Computed values

Q: What does transition-state theory on r²SCAN+rVV10 give for the reaction CH3S* + H2 → MeSH + H* at a full inhibitor layer of methanethiol (bound by MeSH → CH3S* + ½ H2; 8.1 per nm²) on bare W(110) (1.48 nm² cell, gas at 10 Pa) (remark: this method missed its lab check on layers' densities and losses; a higher saddle may lie on the way; the loss may only thin the layer)?
A: The log10 of the net turnover frequency in s⁻¹ at 150 °C, neglecting competing reactions is -12.7, the log10 of the net turnover frequency in s⁻¹ at 250 °C, neglecting competing reactions is -9.7, the log10 of the net turnover frequency in s⁻¹ at 350 °C, neglecting competing reactions is -7.6 and the log10 of the net turnover frequency in s⁻¹ at 450 °C, neglecting competing reactions is -6.1.

Task: estimate the transition-state theory on rev-vdW-DF2//r²SCAN+rVV10 result for the reaction Ru(tmm)(CO)3 → Ru(tmm)(CO)2* + CO* (Ru(tmm)(CO)3 = tricarbonyl(trimethylenemethane)ruthenium) at a full inhibitor layer of 1-octanethiol (bound by OctSH → C8H17S* + ½ H2; 5.7 per nm²), less one molecule per cell, on clean Ru(0001) (1.57 nm² cell, gas at 10 Pa) (remark: not checked against measurements; from a constrained structure, not a true saddle; the inhibitors move aside, over an unknown barrier; the reference layer relaxed to a lower form; the top may be a constrained point on the way into the layer; with estimated vibrations).
Answer: log10 of the net turnover frequency in s⁻¹ at 150 °C, neglecting competing reactions -15.6, log10 of the net turnover frequency in s⁻¹ at 250 °C, neglecting competing reactions -13.0 and log10 of the net turnover frequency in s⁻¹ at 350 °C, neglecting competing reactions -11.1

Task: estimate the transition-state theory on r²SCAN+rVV10 result for the reaction O-[C3H9Si]* + HfI4 → O-HfI3* + [C3H9Si]I at a full inhibitor layer of (dimethylamino)trimethylsilane (bound by SiMe3(NMe2) + H* → SiC3H9* + C2H7N; 2.5 per nm²) on amorphous HfO$_2$ film surface with an areal OH density of 6.7/nm² (1.19 nm² cell, gas at 10 Pa) (remark: not checked against measurements; one patch of a glass that a learned potential made; with estimated vibrations).
Answer: log10 of the net turnover frequency in s⁻¹ at 150 °C, neglecting competing reactions -15.9, log10 of the net turnover frequency in s⁻¹ at 250 °C, neglecting competing reactions -13.2 and log10 of the net turnover frequency in s⁻¹ at 350 °C, neglecting competing reactions -11.3

Task: estimate the transition-state theory on r²SCAN+rVV10 result for the reaction RuO3(OH)* + H2 → (RuO3(OH)·H2)* (with its H-H bond parted) on disordered RuO2 layer on Ru(0001), with 3.8 OH per nm² (a model of ruthenium's native oxide), carrying the product of O-H* + RuO4 → O-RuO3(OH)* (1.57 nm² cell, gas at 10 Pa) (remark: not checked against measurements; one patch of a glass that a learned potential made; the reference surface relaxed to a lower form; the surface rearranged as it relaxed).
Answer: log10 of the net turnover frequency in s⁻¹ at 150 °C, neglecting competing reactions -7.8, log10 of the net turnover frequency in s⁻¹ at 250 °C, neglecting competing reactions -5.8, log10 of the net turnover frequency in s⁻¹ at 350 °C, neglecting competing reactions -4.5 and log10 of the net turnover frequency in s⁻¹ at 450 °C, neglecting competing reactions -3.5

Task: estimate the transition-state theory on r²SCAN+rVV10 result for the reaction [C6H6N]* + Ir(MeCp)(chd) → MeCp* + [C6H6N]Ir(chd) (Ir(MeCp)(chd) = (1,3-cyclohexadiene)(methylcyclopentadienyl)iridium) at a full inhibitor layer of aniline (bound by aniline → C6H6N* + ½ H2; 5.4 per nm²) on clean Cu(111) (1.48 nm² cell, gas at 10 Pa) (remark: not checked against measurements; a surface atom is drawn up, over an unknown barrier; an inhibitor lifts off the surface, over an unknown barrier; from a constrained structure, not a true saddle; the final products' energy is unknown; with estimated vibrations).
Answer: log10 of the net turnover frequency in s⁻¹ at 150 °C, neglecting competing reactions -40.3, log10 of the net turnover frequency in s⁻¹ at 250 °C, neglecting competing reactions -32.7 and log10 of the net turnover frequency in s⁻¹ at 350 °C, neglecting competing reactions -27.6

Task: estimate the transition-state theory on rev-vdW-DF2//r²SCAN+rVV10 result for the reaction RuCpEt(CO)2 → Ru(C5H5)Et(CO)* + CO* (RuCpEt(CO)2 = dicarbonyl(cyclopentadienyl)(ethyl)ruthenium) at a full inhibitor layer of acetylacetone (enol) (bound by Hacac → C5H7O2* + ½ H2; 3.4 per nm²), less one molecule per cell, on bare TiN(100) (1.78 nm² cell, gas at 10 Pa) (remark: not checked against measurements; an unconfirmed saddle; its electronic state is in doubt; the product can fall back, so it assumes a further step that takes 1 s; with estimated vibrations).
Answer: log10 of the net turnover frequency in s⁻¹ at 150 °C, neglecting competing reactions -28.1, log10 of the net turnover frequency in s⁻¹ at 250 °C, neglecting competing reactions -25.8 and log10 of the net turnover frequency in s⁻¹ at 350 °C, neglecting competing reactions -24.3

Task: estimate the transition-state theory on HSE06-D3(BJ)//r²SCAN+rVV10 result for the reaction O-H* + RuCpEt(CO)2 → O-Ru(C5H5)(CO)2* + C2H6 (RuCpEt(CO)2 = dicarbonyl(cyclopentadienyl)(ethyl)ruthenium) at a full inhibitor layer of acetic acid (bound by AcOH + OH* → C2H3O2* + H2O; 3.4 per nm²) on amorphous SiO$_2$ film surface with an areal OH density of 4.1/nm² (1.45 nm² cell, gas at 10 Pa) (remark: not checked against measurements; a higher saddle may lie on the way; a spectator ligand has slipped on or left its metal; an unconfirmed saddle; one patch of a glass that a learned potential made; the separated products may be too high; the slab has a lower form; with estimated vibrations).
Answer: log10 of the net turnover frequency in s⁻¹ at 150 °C, neglecting competing reactions -34.2, log10 of the net turnover frequency in s⁻¹ at 250 °C, neglecting competing reactions -27.9 and log10 of the net turnover frequency in s⁻¹ at 350 °C, neglecting competing reactions -23.6

Q: What does transition-state theory on r²SCAN+rVV10 give for the reaction Hf(NEtMe)4 → C12H31HfN4* + H* (by C-H scission; Hf(NEtMe)4 = tetrakis(ethylmethylamido)hafnium) on bare WC(0001), ending in W (0.88 nm² cell, gas at 10 Pa) (remark: this method missed its lab check on sticking probabilities; a lower, reacted state exists; crowded by its periodic images)?
A: The log10 of the net turnover frequency in s⁻¹ at 150 °C, neglecting competing reactions is 4.1, the log10 of the net turnover frequency in s⁻¹ at 250 °C, neglecting competing reactions is 4.1, the log10 of the net turnover frequency in s⁻¹ at 350 °C, neglecting competing reactions is 4.0 and the log10 of the net turnover frequency in s⁻¹ at 450 °C, neglecting competing reactions is 4.0.

Task: estimate the transition-state theory on HSE06-D3(BJ)//r²SCAN+rVV10 result for the reaction Ru(cymene)(chd·H)* + H2 → RuH(cymene)(chd·H)* + H* (with that H on an atom that held the fragment) on amorphous Si3N4 with 4.3 NH2 and 4.3 NH per nm², carrying the product of N-H* + Ru(cymene)(chd) → N-Ru(cymene)(chd·H)* (1.16 nm² cell, gas at 10 Pa) (remark: not checked against measurements; a lower path may exist; its edge-sharing tetrahedra may be unusually reactive; one patch of a glass that a learned potential made; the product can fall back, so it assumes a further step that takes 1 s; the reference surface relaxed to a lower form; the slab has a lower form; the surface rearranged as it relaxed; with estimated vibrations).
Answer: log10 of the net turnover frequency in s⁻¹ at 150 °C, neglecting competing reactions -12.6, log10 of the net turnover frequency in s⁻¹ at 250 °C, neglecting competing reactions -12.4, log10 of the net turnover frequency in s⁻¹ at 350 °C, neglecting competing reactions -12.2 and log10 of the net turnover frequency in s⁻¹ at 450 °C, neglecting competing reactions -12.1

Task: estimate the transition-state theory on HSE06-D3(BJ)//r²SCAN+rVV10 result for the reaction Ru(tmm)(CO)3 → Ru(tmm)(CO)2* + CO (Ru(tmm)(CO)3 = tricarbonyl(trimethylenemethane)ruthenium) at a full inhibitor layer of (dimethylamino)trimethylsilane (bound by SiMe3(NMe2) → SiMe3(NMe2)*; 0.9 per nm²) on amorphous Al$_2$O$_3$ with 7.2 × 10¹⁴ F atoms/cm² (1.11 nm² cell, gas at 10 Pa) (remark: not checked against measurements; one patch of a glass that a learned potential made; the slab has a lower form; with estimated vibrations).
Answer: log10 of the net turnover frequency in s⁻¹ at 150 °C, neglecting competing reactions -11.7, log10 of the net turnover frequency in s⁻¹ at 250 °C, neglecting competing reactions -9.5 and log10 of the net turnover frequency in s⁻¹ at 350 °C, neglecting competing reactions -7.9

Task: estimate the transition-state theory on optB88-vdW//r²SCAN+rVV10 result for the reaction [C4H9O3P]H* + MoO2Cl2 → [C4H9O3P]MoOCl2(OH)* at a full inhibitor layer of butylphosphonic acid (bound by BuPO3H2 → PC4H10O3* + H*; 2.8 per nm²) on native cobalt oxide, modelled as wurtzite CoO(0001) with 5.7 bridging OH/nm² (1.40 nm² cell, gas at 10 Pa) (remark: not checked against measurements; a chelated product may be lower; its electronic state is in doubt; the product can fall back, so it assumes a further step that takes 1 s; this method nearly closes the oxide's gap; with estimated vibrations).
Answer: log10 of the net turnover frequency in s⁻¹ at 250 °C, neglecting competing reactions -2.1, log10 of the net turnover frequency in s⁻¹ at 400 °C, neglecting competing reactions -4.5 and log10 of the net turnover frequency in s⁻¹ at 550 °C, neglecting competing reactions -6.0

Task: estimate the transition-state theory on optB88-vdW//r²SCAN+rVV10 result for the reaction C4H9S* + H2O → BuSH + OH* at a full inhibitor layer of butanethiol (bound by BuSH → C4H9S* + H*; 5.1 per nm²) on bare (001) face of TiSi$_2$ in the C54 structure (Strukturbericht notation) (1.57 nm² cell, gas at 10 Pa) (remark: r2SCAN+rVV10 missed its lab check on layers' densities and losses; a higher saddle may lie on the way; the loss may only thin the layer; the slab has a lower form).
Answer: log10 of the net turnover frequency in s⁻¹ at 150 °C, neglecting competing reactions -2.2, log10 of the net turnover frequency in s⁻¹ at 250 °C, neglecting competing reactions -1.1, log10 of the net turnover frequency in s⁻¹ at 350 °C, neglecting competing reactions -0.7 and log10 of the net turnover frequency in s⁻¹ at 450 °C, neglecting competing reactions -0.5